DFT results

DFT (r2SCAN) run on amorphous 3:1:1 indium-gallium-zinc oxide, O atom (bonded to 2 In, 1 Ga and 1 Zn; 2.91 Å from the defect) at an O vacancy holding one H (charge -1; as H on metal; the missing O was bonded to 2 In and 2 Zn; nearest metals Zn at 2.0 Å, In at 2.3 Å, In at 2.4 Å, Ga at 2.5 Å and Zn at 2.6 Å) (remark: such values missed their lab check; a learned potential made the glass; it may ionize in a larger cell; metals trap two of the electrons, and in HSE06 such forms are almost never as stable as charge +1) finished: ¹⁷O quadrupolar coupling constant C_Q = -2.64 MHz, EFG tensor asymmetry = 0.16
DFT (r2SCAN) run on amorphous InGaZnO4 with a low mass density of 4.75 g cm⁻³, O atom (bonded to 1 Ga and 2 Zn; 2.95 Å from the defect) at an O vacancy holding two H (charge 0; as two H on metals; the missing O was bonded to 1 In and 3 Zn; nearest metals Zn at 1.9 Å, In at 2.0 Å, Zn at 2.1 Å, Zn at 2.9 Å and Zn at 3.1 Å) (remark: such values missed their lab check; a learned potential made the glass) finished: ¹⁷O quadrupolar coupling constant C_Q = 4.10 MHz, EFG tensor asymmetry = 0.45
HSE06 on r²SCAN geometries run on amorphous In-Ga-Zn oxide (In:Ga:Zn = 10:1:1), O atom (of a hydroxyl; neighbours In at 2.12 Å (which has 6 O), In at 2.12 Å (5 O); H at 0.992 Å; 0.99 Å from the defect) at interstitial H (charge -1; as a hydroxyl; nearest metals In at 2.6 Å, In at 2.6 Å, In at 2.6 Å, In at 2.7 Å and In at 3.4 Å) (remark: such values missed their lab check; a learned potential made the glass; it may ionize in a larger cell; metals trap two of the electrons, and in HSE06 such forms are almost never as stable as charge +1) finished: ¹⁷O quadrupolar coupling constant C_Q = 7.04 MHz, EFG tensor asymmetry = 0.44
DFT (r2SCAN) run on amorphous In-Ga-Zn oxide (In:Ga:Zn = 1:1:2), O atom (bonded to 2 In, 1 Ga and 1 Zn; 2.99 Å from the defect) at an O vacancy holding one H (charge -1; as H on metal; the missing O was bonded to 1 In, 1 Ga and 2 Zn; nearest metals In at 1.7 Å, In at 2.1 Å, Zn at 2.2 Å, Ga at 2.7 Å and Zn at 3.2 Å) (remark: such values missed their lab check; a learned potential made the glass; metals trap two of the electrons, and in HSE06 such forms are almost never as stable as charge +1; includes a lasting rearrangement of the glass) finished: ¹⁷O quadrupolar coupling constant C_Q = -2.73 MHz, EFG tensor asymmetry = 0.52
DFT (r2SCAN) run on amorphous 5:1:3 indium-gallium-zinc oxide, O atom (bonded to 3 In and 1 Zn at 2.01 to 2.22 Å), defect-free, quenched sample 3 (remark: such values missed their lab check; a learned potential made the glass) finished: ¹⁷O quadrupolar coupling constant C_Q = 1.60 MHz, EFG tensor asymmetry = 0.54
HSE06 on r²SCAN geometries run on amorphous 4:2:3 indium-gallium-zinc oxide, O atom (bonded to 2 In and 2 Zn at 1.99 to 2.30 Å), defect-free, quenched sample 4 (remark: such values missed their lab check; a learned potential made the glass) finished: ¹⁷O quadrupolar coupling constant C_Q = 3.15 MHz
HSE06 on r²SCAN geometries run on In-Zn-O in the amorphous phase (In:Zn at. ratio 1:1), O atom (bonded to 4 In; 2.89 Å from the defect) at an O vacancy holding one H (charge +1; as H on metal; the missing O was bonded to 1 In and 3 Zn; nearest metals Zn at 1.7 Å, In at 2.2 Å, Zn at 2.4 Å, Zn at 2.5 Å and In at 3.3 Å) (remark: such values missed their lab check; a learned potential made the glass) finished: ¹⁷O quadrupolar coupling constant C_Q = -2.20 MHz
LAK on r²SCAN geometries run on amorphous In-Zn oxide (In:Zn = 5:1), O atom (bonded to 3 In; 2.99 Å from the defect) at interstitial H (charge -1; as a hydroxyl; nearest metals In at 2.4 Å, In at 2.7 Å, In at 2.7 Å, In at 2.7 Å and In at 2.8 Å) (remark: such values missed their lab check; a learned potential made the glass; it may ionize in a larger cell; metals trap two of the electrons, and in HSE06 such forms are almost never as stable as charge +1) finished: ¹⁷O quadrupolar coupling constant C_Q = 4.80 MHz